Simulation summary

At the HSE06 level, the (11-20) surface of Zr2PbC [P63/mmc] (5.1 Å film) shows an E_vac − EF of 3.2 eV.
According to HSE12s, the (101) face of tetragonal Cr4 V5 Zn1 [P4/mmm, no. 123] (5.7 Å thick layer) has an E_vac − EF of 3.8 eV.